DFT results

Within GGA-PBE, Sm3 Tl5 [Cmcm, #63] is found to have a D_calc of 10.80 g/cc, a decomposition energy (negative if stable) of -24 meV/atom and a DOS at EF of 0.58 per eV per atom.